First-principles data

Q: What does r2SCAN give for PtOs5B4 [P-6m2, no. 187]?
A: The volume is 11.2 A^3/atom.